Calculated properties

| crystal | space group | system | functional | remark | result |
|---|---|---|---|---|---|
| gaseous CF3CF=CH2 | - | name: 2,3,3,3-tetrafluoropropene | G0W0@ωB97X-D3(BJ)//ωB97X-D3(BJ) | - | binding energy of occupied level 1 (counted from the highest, with levels of like energy grouped) 11.3 eV; binding energy of occupied level 2 (counted from the highest, with levels of like energy grouped) 14.1 eV; binding energy of occupied level 3 (counted from the highest, with levels of like energy grouped) 15.4 eV; binding energy of occupied level 4 (counted from the highest, with levels of like energy grouped) 15.6 eV; binding energy of occupied level 5 (counted from the highest, with levels of like energy grouped) 16.1 eV; binding energy of occupied level 6 (counted from the highest, with levels of like energy grouped) 16.3 eV |
| zincite (ZnO) | - | Cu<sub>Zn</sub>-Mg<sub>Zn</sub>, charge 0, spin 1/2, about C1 symmetry, nucleus: Zn with 4 O at 1.96 to 1.99 Å, 3.17 Å from the atom with the most spin | DD-PBE0 on HSE06 geometries | - | quadrupole coupling eQVzz/h of ⁶⁷Zn 4.98 MHz; net spin on the atom (in its Voronoi cell) 0.001 electrons |
| polar orthorhombic (Pca21) HfO<sub>2</sub> with Gd on 6.25% of the cation sites and compensating vacancies on 1.56% of the O sites | - | (001) thin film, in-plane biaxial strain +1%, one Hf<sub>30</sub>Gd<sub>2</sub>O<sub>63</sub> quasirandom supercell, homogeneous ferroelectric switching with the path passing through the tetragonal polymorph | LDA | the same calculation in r2SCAN+rVV10 missed its lab check; the tetragonal structure is no minimum here, so the path may pass by others; real films switch at far lower fields | intrinsic coercive field from the path's steepest slope (forward) 13.7 MV/cm; intrinsic coercive field from the path's steepest slope (backward) 12.6 MV/cm |
| aqueous oxidation of the Si-Sb bond of Si(OH)3-SbH2 (a cluster model of antimony-doped silicon) by H2O2 | - | +3 explicit H₂O, c(etchant) = 1 mol/L, stepwise oxidation, alternative to the most favorable path found | PBE0-D3(BJ)/SMD//B3LYP-D4 | this method missed its lab check; rough, as a constrained structure stands in for a saddle | Gibbs energy barrier at 25 °C (largest rise from the reactants or any minimum reached first) 94.1 kJ/mol |
| 4H-SiC(000-1):F (1 F per top C) | - | etch step (*Si)3CF + H(g) → (*Si)2CHF + *Si• (H• breaking the C-Si back bond, from the C side), simulation cell of 0.98 nm² | r2SCAN+rVV10 | on the hexagonally stacked one of this polytype's two terraces | length of the new C-H bond in the product 1.10 Å |
| monoclinic ZrO2 | P21/c | Nb on Zr's site next to interstitial O, charge -2, spin 1/2, about C1 symmetry, nucleus: O with 1 Nb at 2.09 Å, 2 Zr at 2.09 to 2.17 Å and 2 O at 2.32 to 2.37 Å, part of the defect, 2.09 Å from the atom with the most spin | HSE06 | - | principal ¹⁷O hyperfine value (smallest in size) 2.03 MHz; principal ¹⁷O hyperfine value (middle in size) 5.51 MHz; principal ¹⁷O hyperfine value (largest in size) -11.1 MHz; core-polarization part of the isotropic ¹⁷O hyperfine coupling 1.66 MHz |
| reaction of H<sub>3</sub>O⁺(aq) with the GeO<sub>2</sub> model cluster Ge(OGeH<sub>3</sub>)<sub>2</sub>(OH)-OGeH<sub>3</sub> that hydrolyzes the Ge–O bond | - | 3 additional explicit water molecules, 1 M etchant, associative pathway, not the lowest path found | ωB97M-V/SMD//B3LYP-D4 | this method missed its lab check; probably too high, as the hydronium must stay beside the bond | Gibbs energy barrier at 25 °C (largest rise from the reactants or any minimum reached first) 49.1 kJ/mol |
| cubic GaAs | - | Ga<sub>As</sub>-Si<sub>As</sub>, charge -1, Cs symmetry, local vibrational mode: the 2nd highest of 3 | r2SCAN | the structure may be metastable in r2SCAN; a nearby empty level may soften the modes too much | harmonic wavenumber 374 cm-1; harmonic wavenumber (64-site cell, one k-point) 378 cm-1; harmonic wavenumber (³⁰Si in place of ²⁸Si at the defect's Si) 364 cm-1 |